r2SCAN run on low-density non-crystalline InGaZnO4 (mass density 5.53 g/cm³), H atom (neighbours Ga at 1.55 Å (which has 3 O); nearest O at 2.73 and 2.74 Å) at an O vacancy holding one H (charge 0; as H on metal; the missing O was bonded to 2 In and 1 Ga; nearest metals Ga at 1.7 Å, In at 2.6 Å, Ga at 2.9 Å, Zn at 3.2 Å and Ga at 3.5 Å) (remark: not checked against measurements; a learned potential made the glass; it may ionize in a larger cell; this form is never the stable one in HSE06) finished: ¹H Fermi contact hyperfine coupling = 14.6 MHz, ¹H A-tensor principal value (smallest by absolute value) = 13.6 MHz, ¹H hyperfine interaction along the principal axis of second-strongest coupling = 14.3 MHz, principal value of A(¹H) with the largest magnitude = 15.8 MHz